Q: What does LDA give for a Si substitutional on Al (Si_Al) (next to 3 Sb and 1 Se) in orthorhombic Al5Sb3Se3 in Pmm2, no. 25 (3.33% Si doping)?
A: The computed largest eigenvalue gap in the neighborhood of the Fermi level is 0.733 eV and the computed HOMO-LUMO gap is 0.000 eV.

Task: estimate the optPBE-vdW result for a Li substitutional on Ga (Li_Ga) in tetragonal Ga2LaSc in P4/mmm, no. 123 (5% Li doping).
Answer: electronic density of states near the Fermi level (within about 0.4 eV) 0.688 states/eV per atom

Task: estimate the r2SCAN+rVV10 result for a neutral vacancy on the Al sublattice (V_Al) (site 1 of 2) in tetragonal Al4CuTi5 in P4/mmm, no. 123 (40-site supercell).
Answer: electronic density of states near the Fermi level (within about 0.4 eV) 0.852 states/eV per atom

Q: What does r2SCAN+rVV10 give for an In substitutional on Pb (In_Pb) in zero-dimensional perovskite Br6Cs4Pb in R-3c, no. 167 (substitution level 1/4)?
A: The substitution energy is 0.93 eV.

Task: estimate the PET-OMat-S (machine-learned potential) result for orthorhombic NiPtSc2Se7 in Imma, no. 74.
Answer: incompressibility 83 GPa

Task: estimate the PET-MAD-S 1.6 (machine-learned potential) result for orthorhombic Ca3Zn4 in Immm, no. 71.
Answer: polycrystalline shear modulus in the Voigt-Reuss-Hill approximation 14.22 GPa, Hill-averaged Young's modulus 37.43 GPa, Hill-averaged Poisson ratio 0.316, polycrystalline longitudinal sound velocity 3.763 km/s, polycrystalline transverse sound velocity 1.953 km/s and elastic-constant Debye temperature T_D 224.7 K

Q: What does r²SCAN give for Mg4RhNi in P4/mmm (remark: doubtful)?
A: The electronic density of states near the Fermi level (within about 0.2 eV) is 0.374 states/eV per atom.

Task: estimate the HSE06+D3(BJ) result for monoclinic In4S3Se3 in Pm, no. 6.
Answer: computed largest eigenvalue gap in the neighborhood of the Fermi level 1.352 eV and computed HOMO-LUMO gap 1.352 eV